Computed values

According to transition-state theory on rev-vdW-DF2//r2SCAN+rVV10, the reaction O-[C3H9Si]* + Hf(OiPr)4 → O-Hf(OiPr)3* + [C3H9Si]OiPr (Hf(OiPr)4 = tetraisopropoxohafnium) at a full inhibitor layer of (dimethylamino)trimethylsilane (bound by SiMe3(NMe2) + H* → SiC3H9* + C2H7N; 2.8 per nm²) on OH-terminated amorphous SiO2 (4.1 OH nm⁻²) (1.45 nm² periodic slab, gas held at 10 Pa) (remark: not checked against measurements; an unconfirmed saddle; one patch of a glass that a learned potential made; the separated products may be too high; the slab has a lower form; with estimated vibrations) has a log10 of net reaction events per site per second at 150 °C, disregarding competing reactions of -25.6, a log10 of net reaction events per site per second at 250 °C, disregarding competing reactions of -21.9 and a log10 of net reaction events per site per second at 350 °C, disregarding competing reactions of -19.4.

At the transition-state theory on optB88-vdW//r2SCAN+rVV10 level, the reaction O-H* + Ru(tmm)(CO)3 → O-Ru(CO)3(tmm·H)* (Ru(tmm)(CO)3 = tricarbonyl(trimethylenemethane)ruthenium) at a full inhibitor layer of bis(dimethylamino)dimethylsilane (bound by SiMe2(NMe2)2 + H* → SiC4H12N* + C2H7N; 2.0 per nm²) on β-Si3N4(0001) with 6.0 OH/nm² and 6.0 NH/nm² (1.50 nm² periodic slab, gas held at 10 Pa) (remark: not checked against measurements; a structure isn't fully relaxed; from a constrained structure, not a true saddle; the final products' energy is unknown; the slab has a lower form; with estimated vibrations) shows a log10 of net reaction events per site per second at 150 °C, disregarding competing reactions of -42.6, a log10 of net reaction events per site per second at 250 °C, disregarding competing reactions of -34.6 and a log10 of net reaction events per site per second at 350 °C, disregarding competing reactions of -29.2.

According to transition-state theory on optB88-vdW//r2SCAN+rVV10, the reaction [C5H7O2]* + Ru(chd)(CO)3 → [C5H7O2]Ru(chd)(CO)2* + CO (Ru(chd)(CO)3 = tricarbonyl(1,3-cyclohexadiene)ruthenium) at a full inhibitor layer of acetylacetone (enol) (bound by Hacac → C5H7O2* + ½ H2; 2.5 per nm²), less one molecule per cell, on bare Ru(0001) (1.57 nm² cell, gas at 10 Pa) (remark: not checked against measurements; an unconfirmed saddle; the product can fall back, so it assumes a further step that takes 1 s; with estimated vibrations) has a log10 of net reaction events per site per second at 150 °C, disregarding competing reactions of -15.5, a log10 of net reaction events per site per second at 250 °C, disregarding competing reactions of -12.1 and a log10 of net reaction events per site per second at 350 °C, disregarding competing reactions of -7.6.

At the transition-state theory on HSE06-D3(BJ)//r2SCAN+rVV10 level, the reaction O-[C3H9Si]* + WCl5 → O-WCl4* + [C3H9Si]Cl at a full inhibitor layer of (dimethylamino)trimethylsilane (bound by SiMe3(NMe2) + H* → SiC3H9* + C2H7N; 2.7 per nm²), less one molecule per cell, on OH-terminated amorphous Al2O3 (7.2 OH nm⁻²) (1.11 nm² periodic slab, gas held at 10 Pa) (remark: not checked against measurements; one patch of a glass that a learned potential made; the slab has a lower form; with estimated vibrations) shows a log10 of net reaction events per site per second at 250 °C, disregarding competing reactions of -2.4, a log10 of net reaction events per site per second at 400 °C, disregarding competing reactions of -1.0 and a log10 of net reaction events per site per second at 550 °C, disregarding competing reactions of -1.0.

At the transition-state theory on r2SCAN+rVV10 level, the reaction Hf(NO3)4 → HfN4O12* (with its ring open) at a full inhibitor layer of aniline (bound by aniline → C6H6N* + ½ H2; 2.0 per nm²), less one molecule per cell, on clean tungsten (110) surface (1.48 nm² periodic slab, gas held at 10 Pa) (remark: not checked against measurements; an upper limit; other bonds change too; the adsorbed precursor is ionized, so this holds only at about one per cell; with estimated vibrations) shows a log10 of net reaction events per site per second at 150 °C, disregarding competing reactions of 4.1, a log10 of net reaction events per site per second at 250 °C, disregarding competing reactions of 4.0 and a log10 of net reaction events per site per second at 350 °C, disregarding competing reactions of 4.0.

At the transition-state theory on optB88-vdW//r2SCAN+rVV10 level, the reaction [C4H9S]* + Mo(PhEt)2 → [C4H9S]Mo(PhEt)* + PhEt (Mo(PhEt)2 = bis(ethylbenzene)molybdenum) at a full inhibitor layer of butanethiol (bound by BuSH → C4H9S* + ½ H2; 5.9 per nm²) on clean molybdenum (110) surface (1.54 nm² periodic slab, gas held at 10 Pa) (remark: not checked against measurements; a structure isn't fully relaxed; from a constrained structure, not a true saddle; its electronic state is in doubt; the final products' energy is unknown; with estimated vibrations) shows a log10 of net reaction events per site per second at 150 °C, disregarding competing reactions of -89.0, a log10 of net reaction events per site per second at 250 °C, disregarding competing reactions of -72.4 and a log10 of net reaction events per site per second at 350 °C, disregarding competing reactions of -61.1.

At the transition-state theory on optB88-vdW//r2SCAN+rVV10 level, the reaction [C5H7O2]* + Ru(EtCp)2 → EtCp* + [C5H7O2]Ru(EtCp)* (Ru(EtCp)2 = bis(ethylcyclopentadienyl)ruthenium) at a full inhibitor layer of acetylacetone (enol) (bound by Hacac + OH* → C5H7O2* + H2O; 3.3 per nm²) on amorphous HfO2 with 6.7 OH per nm² (1.19 nm² cell, gas at 10 Pa) (remark: not checked against measurements; crowded by its periodic images; from a constrained structure, not a true saddle; one patch of a glass that a learned potential made; the final products' energy is unknown; with estimated vibrations) shows a log10 of net reaction events per site per second at 150 °C, disregarding competing reactions of -42.9, a log10 of net reaction events per site per second at 250 °C, disregarding competing reactions of -35.0 and a log10 of net reaction events per site per second at 350 °C, disregarding competing reactions of -29.7.

According to transition-state theory on rev-vdW-DF2//r2SCAN+rVV10, the reaction [C2H6N]* + Ru(EtCp)2 → EtCp* + [C2H6N]Ru(EtCp) (Ru(EtCp)2 = bis(ethylcyclopentadienyl)ruthenium) at a full inhibitor layer of bis(dimethylamino)dimethylsilane (bound by SiMe2(NMe2)2 → SiC4H12N* + C2H6N*; 1.1 per nm²), less one molecule per cell, on pristine TiN(100) (1.78 nm² periodic slab, gas held at 10 Pa) (remark: not checked against measurements; from a constrained structure, not a true saddle; the separated products may be too high; with estimated vibrations) has a log10 of net reaction events per site per second at 150 °C, disregarding competing reactions of -24.3, a log10 of net reaction events per site per second at 250 °C, disregarding competing reactions of -19.0 and a log10 of net reaction events per site per second at 350 °C, disregarding competing reactions of -15.6.